Simulation summary

## SrNi2Sn2 in Fddd
DFT (r2SCAN) results
CIE L*: 72
a*: 4
CIELAB b*: 8
C* value in CIELAB color space: 9

## TaCu3Zn2 in P4/mmm
DFT (r2SCAN) results
CIE L*: 79
a*: 16
CIELAB b*: 22
C* value in CIELAB color space: 27

## CuAsTeO6 in P-31c
r2SCAN+U results
CIE L*: 44
a*: 9
CIELAB b*: 2
C* value in CIELAB color space: 10

## IrPd3Pt4 in I4/mmm
DFT (r2SCAN) results
CIE L*: 90
a*: 0.00
CIELAB b*: 3
C* value in CIELAB color space: 3

## Sc2PBr2 in P-3m1
r2SCAN+rVV10 results
CIE L*: 57
a*: -11
CIELAB b*: 8
C* value in CIELAB color space: 14

## Ca2Ni2Ga in Immm
DFT (r2SCAN) results
CIE L*: 79
a*: -3
CIELAB b*: 8
C* value in CIELAB color space: 8

## ScPd in Pnma
DFT (r2SCAN) results
CIE L*: 76
a*: 2
CIELAB b*: 13
C* value in CIELAB color space: 13

## BaPdPt2 in R-3m
DFT (r2SCAN) results
CIE L*: 80
a*: 0.00
CIELAB b*: 5
C* value in CIELAB color space: 5

## hexagonal titanium diboride
DFT (r2SCAN) results
CIE L*: 79
a*: 0.00
CIELAB b*: 5
C* value in CIELAB color space: 5

## TaNbRuRh in I-4m2
DFT (r2SCAN) results
CIE L*: 81
a*: -1
CIELAB b*: -2
C* value in CIELAB color space: 3

## ErGa2 in P6/mmm
DFT (r2SCAN) results
CIE L*: 75
a*: 2
CIELAB b*: 5
C* value in CIELAB color space: 6

## MnPdCu2 in P4/mmm
DFT (r2SCAN) results
CIE L*: 83
a*: -5
CIELAB b*: 2
C* value in CIELAB color space: 6

## SrLa4Se5 in I4/mmm
r2SCAN+rVV10 results
CIE L*: 52
a*: -8
CIELAB b*: 22
C* value in CIELAB color space: 23

## TaPd12Ga3 in P4/mmm
DFT (r2SCAN) results
CIE L*: 84
a*: -1
CIELAB b*: 5
C* value in CIELAB color space: 5

## TiVCP in P-6m2
DFT (r2SCAN) results
CIE L*: 77
a*: 3
CIELAB b*: 7
C* value in CIELAB color space: 8

## HfMoGa2 in Pnma
DFT (r2SCAN) results
CIE L*: 75
a*: 2
CIELAB b*: -2
C* value in CIELAB color space: 2

## YMnC2 in P63/mmc
DFT (r2SCAN) results
CIE L*: 63
a*: 2
CIELAB b*: -5
C* value in CIELAB color space: 5

## Y2Mg3Ag4 in P-3m1
DFT (r2SCAN) results
CIE L*: 80
a*: 8
CIELAB b*: 10
C* value in CIELAB color space: 13

## SrPt3Ge in P4/nmm
DFT (r2SCAN) results
CIE L*: 83
a*: -1
CIELAB b*: 4
C* value in CIELAB color space: 5

## Ir2SnSb in Pmc21
DFT (r2SCAN) results
CIE L*: 76
a*: 0.00
CIELAB b*: 5
C* value in CIELAB color space: 5

## ZnIn6Sn in C2/m
DFT (r2SCAN) results
CIE L*: 96
a*: 0.00
CIELAB b*: 0.00
C* value in CIELAB color space: 1

## Sc3Rh2Ir in P-3m1
DFT (r2SCAN) results
CIE L*: 75
a*: 8
CIELAB b*: 21
C* value in CIELAB color space: 23

## Pd2InBi in P4/mmm
DFT (r2SCAN) results
CIE L*: 82
a*: -3
CIELAB b*: 4
C* value in CIELAB color space: 4

## Sc4Pt3In in P4/mmm
DFT (r2SCAN) results
CIE L*: 65
a*: 12
CIELAB b*: 10
C* value in CIELAB color space: 16